hydrogen interstitial (H_i) in amorphous InGaZnO<sub>4</sub>, Δμ = 0 relative to ½H<sub>2</sub>, E<sub>F</sub> = CBM, sample 5 with 168 atoms by HSE06 (relaxed in HSE06) (remark: a learned potential made the glass; the activation energy is too high, to judge by measurements) → E<sub>f</sub> + E<sub>m</sub> (lowest formation energy, long-range migration barrier), q = +1 0.26 eV